Simulation summary

monoclinic CuGaOS (P21/c, monoclinic) by HSE06 + SOC → S_undoped(900 K) with DOS scattering -714 uV/K
double perovskite Sr2EuRuO6, at 600 K by DFT-r2SCAN → phononic part of the thermal conductivity for heat flow along the crystallographic a axis 1.6 W/(m K), lattice thermal conductivity κl in the b direction 1.7 W/(m K), lattice thermal conductivity along the c axis 1.8 W/(m K)